crystal; space group; system; theory; remark; result
hydroxylated α-Al2O3(0001), with 15.3 bridging OH per nm²; -; "Cl atom (in Cl4Ta; bonded to Ta; accepting an H bond from O; one of 4 alike) of the adsorbed product of the step O-H* + TaCl5 → O-TaCl4* + HCl, coverage 0.73 per nm²"; r2SCAN on r2SCAN+rVV10 geometries; the product may have lower forms; "Bader charge on Cl in the ground state -0.58 e; Cl Bader charge (core-hole state, incl. hole charge) 0.07 e; change in adsorbate Bader electron population from the ground state to the core-hole state (overestimates electron transfer) 0.21; spread of initial-state Cl 2p3/2 binding-energy shifts over like sites (maximum minus minimum) 0.41 eV"
net deposition reaction PtCl2(CO)2 (g) + 3 SiH2Cl2 (g) -> PtSi (s) + 2 SiCl4 (g) + 2 CO (g) + 3 H2 (g); -; -; CCSD(T) with measured sublimation enthalpies and rev-vdW-DF2's formation energy of the solid; -; ΔHr at 298 K -2.96 eV
amorphous In-Ga-Zn oxide (In:Ga:Zn = 5:1:3); -; "In atom (bonded to 6 O; 3.88 Å from the defect) at interstitial H (charge -1; as a hydroxyl; nearest metals Zn at 2.6 Å, In at 2.6 Å, Zn at 3.0 Å, In at 3.0 Å and In at 3.2 Å)"; r2SCAN; "such values missed their lab check, which had only other elements; a learned potential made the glass; it may ionize in a larger cell; metals trap two of the electrons, and in HSE06 such forms are almost never as stable as charge +1; includes a lasting rearrangement of the glass"; "nuclear quadrupole interaction constant C_Q(¹¹⁵In) -228 MHz; asymmetry parameter of the nuclear quadrupole interaction 0.80"
gas-phase ion-pair formation e⁻ + Zn(NHMe)2 → Zn(NHMe)⁻ + NHMe⁺ (rearranged) + e⁻; -; -; CCSD(T)//ωB97X-D3(BJ); not checked against measurements; thermodynamic threshold energy at 0 K 8.12 eV
SiCl3 adsorbed on the Mo(321) surface; -; -; rev-vdW-DF2; some starts fell apart, so it may be short-lived; "d_min(Cl–Mo), adsorbate Cl to surface Mo 2.55 angstrom; longest Cl-Si bond length in the adsorbate 2.48 angstrom"
beta-Si3N4; P63/m; Mg on Si's site, charge 0, spin 1, about Cs symmetry, nucleus: Mg with 4 N at 1.91 to 2.02 Å, part of the defect, 1.98 Å from the atom with the most spin; HSE06; the sign means little, as η is near 1; "²⁵Mg NQCC -11.1 MHz; nuclear quadrupole coupling asymmetry η 0.94"
a-InGaZnO4 obtained at a quenching rate of 270 K ps⁻¹; -; "O atom (bonded to 2 Ga and 2 Zn; 3.96 Å from the defect) at an O vacancy holding one H (charge -1; as H on metal; the missing O was bonded to 2 In, 1 Ga and 1 Zn; nearest metals In at 1.9 Å, Ga at 1.9 Å, Zn at 2.0 Å, In at 2.7 Å and Ga at 3.6 Å)"; r2SCAN; "not checked against measurements; a learned potential made the glass; it may ionize in a larger cell; metals trap two of the electrons, and in HSE06 such forms are almost never as stable as charge +1; without the cell's charged background, about 0.2 eV higher per unit of positive charge; with the core hole its sign may differ"; "O 1s binding energy shift without final-state effects, relative to the O average in the defect-free film 0.42 eV; O 1s BE shift (initial state only, same atom, defective minus pristine) -0.09 eV"
OsBr → Os + Br (gas phase); -; -; B2GP-PLYP-D3(BJ)//ωB97X-D3(BJ); "not checked against measurements; includes a large, rough spin-orbit shift"; BDE at 0 K 3.02 eV
HfAl; Cmcm; anti-site disordering, LRO parameter 0.00, ordered = 1, random = 0; r2SCAN on PBEsol geometries; "the lattice partly rebuilt itself on relaxing; a cell changed shape, which a film might not allow"; "electronic density of states at the Fermi energy, N(EF) 0.60 states/(eV atom); per-atom energy increase over the pristine crystal 0.224 eV/atom"
the gas-phase reaction BBr3(OMe2) → BBr3 + Me2O; -; -; a collision-limit estimate on CCSD(T)//PBE0-D3(BJ); not checked against measurements; "upper bound on log10(k∞/s⁻¹) at 200 °C 11.4; upper bound on log10(k∞/s⁻¹) at 300 °C 12.6"
perovskite SrTiO3 with 1 Zr for Ti in 4 formula units; -; stress-free, space group P1, pseudocubic axes a ≤ b ≤ c; PBEsol; "the same calculation in r2SCAN+rVV10 missed its lab check; the cell is polar, so this may be a frozen ferroelectric's response; omits the quantum motion that keeps real SrTiO3 non-polar"; "soft-mode frequency ωs in the a direction 92 cm^-1; frequency of the b-polarised soft phonon 94 cm^-1; ω_soft (E ∥ c) 47 cm^-1; ratio of the soft-mode dielectric strength to the ionic permittivity along a 0.15; b-axis soft-mode contribution normalized to the b-axis ionic dielectric constant 0.20; soft-mode fraction of the ionic dielectric constant along c 0.16"
a-SiO2 (4.1 OH/nm²); -; "reaction O-[C3H9Si]* + HfCp2Me2 → O-Hf(C5H5)2Me* + [C3H9Si]Me (HfCp2Me2 = bis(cyclopentadienyl)dimethylhafnium) at a full inhibitor layer of (dimethylamino)trimethylsilane (bound by SiMe3(NMe2) + H* → SiC3H9* + C2H7N; 2.8 per nm²), supercell area of 1.45 nm²"; r2SCAN+rVV10; "not checked against measurements; a higher saddle may lie on the way; from a constrained structure, not a true saddle; one patch of a glass that a learned potential made; the slab has a lower form"; "transition-state energy referenced to the reactants at infinite separation 2.42 eV; reaction barrier from the adsorbed state 3.01 eV"
(001)-stacked superlattice of perovskite-structured SrTiO3 and BaZrO3; -; 3 and 1 cation planes in turn, stress-free, space group Pc, pseudocubic axes a ≤ b; PBEsol; the same calculation in PBEsol on the r2SCAN+rVV10 structure missed its lab check; "ε∞ along a 5.46; bb component of the electronic dielectric tensor 5.46; optical dielectric constant along the c axis 5.72"
amorphous In-Ga-Zn oxide (In:Ga:Zn = 3:1:1); -; "Ga atom (bonded to 4 O; 2.46 Å from the defect) at interstitial H (charge -1; as a hydroxyl; nearest metals Ga at 2.5 Å, In at 2.7 Å, In at 3.0 Å, In at 3.0 Å and In at 3.3 Å)"; r2SCAN; "not checked against measurements; a learned potential made the glass; it may ionize in a larger cell; metals trap two of the electrons, and in HSE06 such forms are almost never as stable as charge +1; includes a lasting rearrangement of the glass; without the cell's charged background, about 0.2 eV higher per unit of positive charge; with the core hole its sign may differ"; "Ga 1s binding energy shift without final-state effects, relative to the Ga average in the defect-free film -0.11 eV; Ga 1s BE shift (initial state only, same atom, defective minus pristine) 0.04 eV"
pristine Ru(0001) against a methylated amorphous SiO2 model of SiOCH bearing 2.8 Si-CH3 and 1.4 OH groups per nm²; -; "initial uptake of RuO4 after the inhibitor (dimethylamino)trimethylsilane (100 Pa; a layer with a one-molecule gap in each cell wherever it stays, which leaves SiOCH with none), precursor partial pressure 10 Pa"; transition-state theory on r2SCAN+rVV10 (no better than guessing on published processes); "this method missed its lab check on sticking probabilities; first steps on ideal surfaces, not a film's selectivity; one patch of a glass that a learned potential made; the slab may have a lower form; this approach missed its lab check on selectivity; uptake on Ru(0001) may be too high; uptake on SiOCH may be too low"; "log10 of the relative uptake rate on Ru(0001) versus SiOCH at 150 °C 13.2; log10 of the relative uptake rate on Ru(0001) versus SiOCH at 250 °C 11.5; log10 of the relative uptake rate on Ru(0001) versus SiOCH at 350 °C 10.2"
MgO; Fm-3m; decohesion between adjacent (100) planes, both surfaces Mg–O terminated, initial interplanar distance 2.10 Å at the cleavage plane; r2SCAN; on a k-mesh that may miss the band edges; "theoretical Eg (rigid opening δ = 1.05 Å) 4.41 eV; theoretical Eg (rigid opening δ = 1.4 Å) 4.03 eV; theoretical Eg (rigid opening δ = 1.9 Å) 3.67 eV; theoretical Eg (rigid opening δ = 2.6 Å) 3.45 eV; theoretical Eg (rigid opening δ = 3.6 Å) 3.43 eV"